Crystal & Space group & System & Theory & Remark & Result \\
\hline
molybdenum platinum sulfide (MoPt$_2$S$_6$) & No. 12 & - & HSE06 & - & calculated band gap 0.00 eV \\
Ni2CuAl4 & C2/m & - & PET-OMat-S (machine-learned potential) & - & K$_0$ 114 GPa \\
ordered AlTe$_{0.5}$Se$_{0.5}$ & - & freestanding sheet & evGW0@r2SCAN & - & calculated direct gap E$_g$,dir 3.874 eV \\
TaNb2Mo2W6 & Cm & -3% biaxial strain in the (100) plane & PBEsol & - & volume 15.5 Å^3/atom \\
La-Co compound LaCo & No. 194 & +1% equibiaxial strain in (0001) & HLE17 & doubtful & magnetic moment 0.11 μ_B/atom \\
ordered Cd$_{0.2}$Zn$_{0.8}$Se$_{0.2}$Te$_{0.8}$ & No. 44 & - & HSE06 & - & calculated band gap 1.91 eV \\
Au-Cu-Sn compound Au$_2$CuSn & No. 225 & at a pressure of 4 GPa & PBEsol & - & lowest zone-centre optic mode frequency (negative when imaginary) 87.92 1/cm \\
Cr-Rh compound CrRh$_3$ & No. 221 & ferromagnetic alignment & r2SCAN & - & magnetic moment 0.40 μ_B/atom \\